First-principles data

tetragonal Zr<sub>2</sub>Te in P4/nmm, tetragonal
functional: r²SCAN
bulk modulus B<sub>0</sub>: 41 GPa

triclinic Bi<sub>2</sub>PtSe<sub>2</sub> in P1, triclinic
functional: r²SCAN
bulk modulus B<sub>0</sub>: 39 GPa

monoclinic Sn<sub>3</sub>O<sub>4</sub> in P2<sub>1</sub>/c, monoclinic
functional: r²SCAN
bulk modulus B<sub>0</sub>: 35 GPa

orthorhombic La<sub>11</sub>Rh<sub>4</sub>In<sub>9</sub> in Cmmm, orthorhombic
functional: r²SCAN
bulk modulus B<sub>0</sub>: 54 GPa

Y2NiGa in Amm2
functional: GGA-PBEsol
bulk modulus B<sub>0</sub>: 72 GPa

monoclinic InHf<sub>29</sub>N<sub>40</sub> in Cm, monoclinic
functional: r²SCAN
bulk modulus B<sub>0</sub>: 204 GPa

tetragonal LaAlN<sub>2</sub> in I-42d, tetragonal
functional: r2SCAN+D4
bulk modulus B<sub>0</sub>: 143 GPa

monoclinic Tl<sub>2</sub>TaV<sub>5</sub>O<sub>16</sub> in Pm, monoclinic
functional: r²SCAN
bulk modulus B<sub>0</sub>: 25 GPa

tetragonal Hf<sub>2</sub>WSi<sub>2</sub> in P4/mbm, tetragonal
functional: r²SCAN
bulk modulus B<sub>0</sub>: 192 GPa

monoclinic LiCuCdSiSe<sub>4</sub> in P2<sub>1</sub>/c, monoclinic
functional: r2SCAN+rVV10
bulk modulus B<sub>0</sub>: 43 GPa

MoAuB2 in P3m1
functional: r²SCAN
bulk modulus B<sub>0</sub>: 226 GPa

triclinic Cs<sub>3</sub>Rb<sub>3</sub>In<sub>6</sub>Sb<sub>4</sub>Te<sub>8</sub> in P-1, triclinic
functional: r2SCAN+rVV10
bulk modulus B<sub>0</sub>: 16 GPa